Calculated properties

With PBEsol ΔSCF on r2SCAN+rVV10 geometries, we obtain for a surface Si atom (bonded to Si and 2 Ge, and to C of the adsorbate; level with the adsorbate-free surface's top heavy atom) beside reacted C2H4 (turned into C2H5 (with H from the slab, on Si)) on Si0.5Ge0.5(100)-(2×1), with one H on each dimer atom (coverage 0.82 per nm²) (remark: one random arrangement of the alloy; other products may be lower) an EB(Si 2p3/2) (adsorbate-free surface E_vac = 0, calibrated to one experimental line) of 104.22 eV and a ΔEB(Si 2p3/2) relative to the substrate line of 0.14 eV.